Calculated properties

Compound & Symmetry & System & Functional & Remark & Result \\
\hline
tetragonal Ag$_{2}$In & I4$_{1}$/amd & - & DFT-PBEsol & - & cell volume per atom 18.3 A^3/atom \\
La2Ni3GaGe4 & P-4m2 & neutral Ge interstitial, 30-atom cell & GAM & - & DOS within ~0.4 eV of E$_{F}$ 0.410 states/eV per atom \\
CdO & - & (101) film, about 10 Å thick & HLE17 & - & ionization potential 7.06 eV \\
tetragonal Nb$_{2}$Mo$_{3}$(110) surface & P4/mmm & 4.5 Å thick film & DFT-HSE06 & - & theoretical energy gap 0.00 eV \\
monoclinic CsTaSBr$_{4}$(100) surface & C2 & 11.3 Å thick film & SCAN+rVV10 & - & ionization potential 6.90 eV \\
tetragonal Sc$_{2}$Cu$_{2}$In & P4/mbm & - & AM05 & doubtful: it includes the strain energy of another functional's geometry & formation energy from the elements -0.38 eV atom⁻¹ \\
tetragonal Co$_{5}$Pd(110) surface & P4/mmm & 7.2 Å thick film & DFT-PBEsol & - & magnetization M 1.51 μB/atom \\
orthorhombic cobalt tellurite (CoTeO$_{3}$) & Pnma & (001) surface plane, 10.5 Å thick film & DFT-r2SCAN & not the ground state & ionization potential 5.05 eV \\
rhombohedral Ba$_{2}$MgAu$_{6}$Si & R-3m & Pd$_{Au}$ center, on 1 of 18 sublattice sites & DFT-r2SCAN & - & length of lattice vector a 6.780 Å; unit-cell edge length c 18.30 Å; doped-site bond distance d$_{avg}$, averaged over the 6 nearest neighbours 2.711 Å; per-atom volume change ΔV/V$_{0}$ -0.485 % \\
tetragonal CaMgP & I4/mmm & neutral V$_{Mg}$ center, supercell of 30 atoms & DFT-r2SCAN & - & mean outward displacement of first-shell atoms from the defect site -0.121 Å; largest host-atom relaxation distance 0.344 Å \\
rhombohedral In$_{3}$Se$_{4}$ & R-3m & - & r2SCAN+D3(BJ)-ATM+SOC & - & DOS within ~0.2 eV of E$_{F}$ 0.154 states/eV per atom \\
tetragonal In$_{2}$S$_{2}$Te & I4$_{1}$md & P$_{S}$ center, on 1 of 12 sublattice sites & DFT-r2SCAN & doubtful: the moment doesn't fit the electron count, so bands are partly filled on this k-mesh & cell spin magnetic moment 0.556 μB; largest local spin magnetic moment μ$_{spin}$ 0.140 μB \\
SrScPt2In & I-4m2 & Cd substituting for In, 1 in 5 & DFT-PBEsol & - & substitution energy E$_{sub}$ 0.48 eV \\
orthorhombic WMo$_{4}$Ge$_{10}$(010) surface & Fmmm & 8.2 Å thick film & DFT-HSE06 & - & work function 4.47 eV \\
orthorhombic Co$_{25}$Pb$_{2}$ & Immm & dopants close together & DFT-HSE06 & doubtful: the cells may be in different spin or electronic states, so their differences needn't come from the stated change & DOS within ~0.4 eV of E$_{F}$ 0.260 states/eV per atom; spin polarisation near the Fermi level -6.06 %; cell spin magnetic moment 46.48 μB; largest local spin magnetic moment μ$_{spin}$ 2.170 μB \\
rhombohedral Ba$_{2}$MgAu$_{6}$Al(10-10) surface & R-3m & 7.9 Å thick film & DFT-PBEsol & - & work function 3.80 eV \\
orthorhombic Mg$_{2}$Au & Pnma & neutral Au$_{Mg}$ center (site 2 of 2), supercell of 24 atoms & EV93 & - & DOS within ~0.4 eV of E$_{F}$ 0.323 states/eV per atom \\
triclinic Ir$_{3}$Zn$_{7}$ & P-1 & Ni$_{Zn}$ center (site 4 of 4), on 1 of 21 sublattice sites & PET-OMat-S (machine-learned potential) & - & substitution energy E$_{sub}$ -0.08 eV \\
monoclinic Sc$_{4}$BiAsSe$_{2}$ & P2/m & S$_{Se}$ center (site 2 of 2), on 1 of 8 sublattice sites & PET-MAD-S 1.6 (machine-learned potential) & - & substitution energy E$_{sub}$ -0.54 eV \\
GeBiTe3 & C2/m & - & DFT-PBEsol & - & mean nearest-neighbour (NN) distance of bismuth for a coordination number of 6 3.125 Å \\
Zr2V2MoIr & Cmcm & - & PET-OMAD-S (machine-learned potential) & - & VRH shear modulus G 47.56 GPa; Hill Young's modulus E$_{H}$ 130.5 GPa; highest Γ-point phonon frequency of the simulation cell 320.2 cm-1; alloy formation enthalpy from the P63/mmc parent compounds Zr$_{2}$V$_{3}$Ir and Zr$_{2}$Mo$_{3}$Ir -26.01 meV per atom; Poisson's ratio ν$_{H}$ in the Hill approximation 0.372; longitudinal sound velocity v$_{l}$ (polycrystalline) 4.918 km/s \\
TiNb2Mo & Fm-3m & (110) surface, 9.1 Å film & DFT-r2SCAN & - & mean NN distance 2.690 Å; slab thickness d between the centres of the outermost atoms 6.892 Å; shortest interatomic distance d$_{min}$ 2.601 Å \\
monoclinic Ba$_{2}$PtZn$_{2}$ & C2/m & Ni$_{Pt}$ center, on 1 of 6 sublattice sites & DFT (LDA) & - & DOS within ~0.4 eV of E$_{F}$ 0.622 states/eV per atom \\
tetragonal SrTaNO$_{2}$ & P4mm & neutral V$_{Ta}$ center, supercell of 30 atoms & DFT-PBEsol & doubtful & cell spin magnetic moment 5 μB; largest local spin magnetic moment μ$_{spin}$ 2.203 μB \\